Calculated properties

Task: estimate the scalar-relativistic r²SCAN result for an isolated system of one neutral rubidium atom and one neutral lutetium atom (for the lowest state found, signed by the polarity of the lutetium end).
Answer: electric dipole moment μ(r = 0.8 Å) -3.33 D, electric dipole moment μ(r = 0.9 Å) -2.32 D, electric dipole moment μ(r = 1 Å) -1.56 D, electric dipole moment μ(r = 1.1 Å) -1.21 D, electric dipole moment μ(r = 1.2 Å) -0.27 D and electric dipole moment μ(r = 1.3 Å) -0.25 D

Task: estimate the HSE06 ΔSCF on r²SCAN+rVV10 geometries result for an In atom (bonded to 3 C, and to N of the surface) of intact adsorbed InMe3 on Si(100)-(2×1) slab with one NH₂ at the same end of every dimer in a row and one H at the opposite end (surface coverage 0.85 nm⁻²) (remark: its lab check passed, but had no case like this; its calibration, in a metal, may not carry over).
Answer: In 3d5/2 binding energy (referenced to the vacuum level of the adsorbate-free surface, calibrated to one measured line) 447.83 eV

Q: What does transition-state theory with Eckart tunneling on PW6B95-D3(BJ)//ωB97X-D3(BJ) give for the gas-phase reaction SiCl3(CH2CH2CH3) + Si(O)(OSiH3)3 → SiCl3(CHCH2CH3) + Si(OH)(OSiH3)3 (second reactant: a molecular model of a non-bridging oxygen, which is an Si-O radical; surface modeled: silica) (remark: not checked against measurements; overstated, as the saddle lies below the reactants)?
A: The log10 k_HPL at 100 °C (k in cm³/molecule/s) is -13.2, the log10 k_HPL at 200 °C (k in cm³/molecule/s) is -14.1, the log10 k_HPL at 300 °C (k in cm³/molecule/s) is -14.6 and the log10 k_HPL at 400 °C (k in cm³/molecule/s) is -15.0.

Task: estimate the transition-state theory on r²SCAN+rVV10 result for the reaction APTES → C9H22NO3Si* + H* (by N-H scission, with the H going to the surface's N; APTES = (3-aminopropyl)triethoxysilane) on bare (100) face of TiN (1.16 nm² supercell, gas pressure 10 Pa) (remark: this method missed its lab check on sticking probabilities; crowded by its periodic images; the product can fall back, so it assumes a further step that takes 1 s; the product is barely a minimum; with estimated vibrations).
Answer: log10(net TOF / s⁻¹) at 150 °C, without competing reactions -14.8, log10(net TOF / s⁻¹) at 250 °C, without competing reactions -11.5, log10(net TOF / s⁻¹) at 350 °C, without competing reactions -9.3 and log10(net TOF / s⁻¹) at 450 °C, without competing reactions -7.6

Q: What does optB88-vdW//r²SCAN+rVV10 give for BCl3 adsorbed on amorphous Al2O3 with 7.2 OH per nm² (1.11 nm² cell) (remark: not checked against measurements; includes a surface proton's move; one patch of a glass that a learned potential made; the slab has a lower form)?
A: The molecular ΔE_ads (negative for binding) is -1.72 eV.

Task: estimate the r2SCAN result for Rh (Fm-3m) (under a constant hydrostatic pressure of 8 GPa, in shear on (111) along [11-2], other stresses relaxed, stress and strain counted from the hydrostatic state).
Answer: enthalpy change on shearing to 17.5% strain at constant pressure 140.0 meV atom⁻¹

Task: estimate the PBEsol ΔSCF on r²SCAN+rVV10 geometries result for a C atom (bonded to 3 H and N; one of 8 alike) of intact adsorbed Mo(NMe2)4 on clean Ru(0001) surface (surface coverage 0.99 nm⁻²) (remark: not checked against measurements).
Answer: core-level C 1s binding-energy shift (relative to C bonded to 3 H and N in gaseous Mo(NMe2)4, after adding the adsorbate-free surface's work function) 0.05 eV

Task: estimate the transition-state theory with Eckart tunneling on ωB97M-V//ωB97X-D3(BJ) result for the gas-phase reaction Ru(C2H5)Cp(CO)2 + Si(OH)4 → Ru(OSi(OH)3)(C2H5)(CO)2 + CpH (second reactant: a molecular model of a silanol, in a model with no Si-H; surface modeled: silica) (remark: not checked against measurements; another of the model's groups binds in the highest saddle, which may lie too low; part of the path wasn't followed, so the barrier may be higher).
Answer: common logarithm of the limiting high-pressure reaction probability per collision at 100 °C -24.2, common logarithm of the limiting high-pressure reaction probability per collision at 200 °C -20.7, common logarithm of the limiting high-pressure reaction probability per collision at 300 °C -18.3 and common logarithm of the limiting high-pressure reaction probability per collision at 400 °C -16.6

Task: estimate the a mean-field microkinetic model on optB88-vdW//rev-vdW-DF2 (worse than guessing on published processes) result for thermal ALD of Mo on Mo(110) from Mo(CH2CHCHCH2)3, then chd (doses: 10 Pa for 2 s then 100 Pa for 10 s, with 5 s purges, chd: 1,3-cyclohexadiene) (remark: this model missed its lab check; the precursor already loosens a ligand as it lands; the model has no sink for the precursor's carbon, so any that stays limits growth; no growth of Mo, with solid MoC favoured; that may be false, as this functional puts deposition too far uphill).
Answer: net Mo GPC at 100 °C 0.00 atoms/nm²

Task: estimate the r2SCAN result for polar orthorhombic (Pca21) ZrO₂ with Y on 6.25% of the cation sites and Ta on 6.25% of the cation sites (fully relaxed Zr₂₈Y₂Ta₂O₆₄ supercell, one special quasi-random structure) (remark: not checked against measurements).
Answer: a 5.290 Å, b-axis lattice parameter 5.080 Å and unit-cell parameter c 5.105 Å

Q: What does B2GP-PLYP-D3(BJ)//ωB97X-D3(BJ) give for the gas-phase dissociative ionization e⁻ + SiMe(OEt)3 → Si(OEt)3⁺ + CH3 + 2 e⁻ (remark: not checked against measurements)?
A: The thermochemical threshold E_th(0 K) is 9.76 eV.

Q: What does ωB97X-D3(BJ) give for gaseous Rh(CO)(CNMe)⁻ (singlet, anion of: carbonyl(methyl isocyanide)rhodium)?
A: The shortest central atom–ligand distance d(Rh–C) is 1.808 Å, the largest Rh–C separation between centre and ligand is 1.837 Å and the C–Rh–C interatomic angle is 119 degrees.

Q: What does ωB97X-D3(BJ) give for gaseous [CuF]2 (name: copper monofluoride dimer)?
A: The ZPVE is 0.119 eV.

Task: estimate the r²SCAN with semicore states result for a Ga atom (bonded to 4 O at 1.80 to 1.93 Å) in low-density amorphous InGaZnO₄ (5.53 g/cm³) (melt-quench model no. 4, without defects) (remark: such values missed their lab check; a learned potential made the glass).
Answer: gallium-71 quadrupolar coupling C_Q 19.4 MHz

Q: What does B3LYP-D4/C-PCM with 12 explicit outer waters give for C₅H₁₀NO₂S⁻ in water (singlet; ligand, in any protonation state: L-methioninate)?
A: The average hydrogen-bond number ⟨N_HB⟩ (donor: solute, acceptor: outer waters) is 0.0 and the mean number of H-bonds accepted by the solute from the outer waters is 6.7.

Task: estimate the RPBE//rev-vdW-DF2 result for adsorbed CHCHCHCHCCCHCH on the Si-terminated (011) facet of IrSi (axes chosen so that b < a < c) (remark: the same calculation in rev-vdW-DF2 missed its lab check).
Answer: formation energy with CH₄(g) and H₂(g) as reference states 11.75 eV

Task: estimate the r²SCAN+rVV10 result for Y-Ta co-doped m-Hf₀.₅Zr₀.₅O₂ (P21/c), 6.25 cat% Y and 6.25 cat% Ta (Hf₁₄Zr₁₄Y₂Ta₂O₆₄ SQS supercell, one configuration, matched to the polar phase's (001) plane at -2% biaxial strain, own lowest-energy orientation).
Answer: crystallographic density 8.199 g cm⁻³ and effective infrared-active mode frequency 361 1/cm

Task: estimate the one-shot HSE06 on r²SCAN+rVV10 orbitals and geometries result for free-standing rs-MgO(100) (bulk space group Fm-3m, thickness of 5 cation layers) (zero adsorbate coverage) (remark: not checked against measurements).
Answer: E_surf (mean of both faces) 0.98 J/m² and energy relative to the bulk rock salt (Fm-3m) phase 214.3 meV per cation

Task: estimate the r2SCAN result for antipolar orthorhombic (Pbca) HfO2 with Mg on 3.12% of the cation sites and compensating vacancies on 1.56% of the O sites (clamped to the polar phase's (111) plane at -2% biaxial strain, in its own lowest orientation, one quasi-random Hf31MgO63 cell) (remark: not checked against measurements).
Answer: total energy relative to the ferroelectric orthorhombic (Pca2_1) film -19.9 meV per formula unit

Task: estimate the LAK on r²SCAN geometries result for a Ga atom (neighbours O at 1.83, 1.87 and 1.89 Å; H at 1.60 Å; nearest metal Ga at 3.14 Å; 1.6 Å from the defect) at interstitial H (charge -1; as H on metal; nearest metals Ga at 1.6 Å, In at 2.1 Å, Ga at 2.9 Å, Ga at 3.3 Å and Ga at 3.7 Å) in amorphous In-Ga-Zn-O (In:Ga:Zn = 2:1:1) (remark: such values missed their lab check; a learned potential made the glass; usually not the lowest form at this charge; includes a lasting rearrangement of the glass).
Answer: gallium-71 quadrupolar coupling C_Q -14.4 MHz and electric-field-gradient (EFG) asymmetry η 0.15

Task: estimate the PBEsol (partly with r²SCAN force constants) + T-matrix and Boltzmann transport result for Fe on Ga's site in alpha-Ga2O3 (R-3c) (neutral, 5 unpaired electrons, 1e20 defects/cm³) (remark: the same calculation in r2SCAN missed its lab check; leaves out scattering by the defect's spin or reorientation).
Answer: average phonon-defect relaxation rate 1/τ at 1.5 THz, force-constant change only 0.042 ns⁻¹, average phonon-defect relaxation rate 1/τ at 2 THz, force-constant change only 0.15 ns⁻¹, average phonon-defect relaxation rate 1/τ at 3 THz, force-constant change only 1.3 ns⁻¹, average phonon-defect relaxation rate 1/τ at 4 THz, force-constant change only 6.9 ns⁻¹, average phonon-defect relaxation rate 1/τ at 6 THz, force-constant change only 6.6 ns⁻¹ and average phonon-defect relaxation rate 1/τ at 8 THz, force-constant change only 14 ns⁻¹

Task: estimate the HSE06 result for Sb_Te in free-standing monolayer 2H-MoTe₂ (remark: not checked against measurements).
Answer: formation energy of the neutral defect relative to solid Sb and solid Te 1.37 eV

Q: What does ωB97M-V//ωB97X-D3(BJ) give for gaseous SnCl4(PH3) (name: tetrachloro(phosphine)tin)?
A: The chlorine 3p content of the orbital vacated by vertical electron removal is 44 %, the phosphorus 3p content of the orbital vacated by vertical electron removal is 40 %, the phosphorus 3s content of the orbital vacated by vertical electron removal is 9 %, the hydrogen 1s content of the orbital vacated by vertical electron removal is 5 % and the r.m.s. radius of the orbital that loses an electron on vertical ionisation is 2.3 Å.

Q: What does r²SCAN ΔSCF on r²SCAN+rVV10 geometries give for a surface Ru atom (bonded to 6 Al and 4 Ru, and to Cl and Al of the adsorbate; 0.1 Å above the adsorbate-free surface's top heavy atom) beside reacted AlCl3 (split into AlCl2 (on Ru) and Cl (on Al and Ru)) on bare (110) face of RuAl (surface coverage 1.00 nm⁻²) (remark: its lab check passed, but had no case like this; its calibration, in a metal, may not carry over; other products may be lower)?
A: The BE(Ru 3d5/2) relative to the Fermi edge with single-line experimental calibration is 278.79 eV.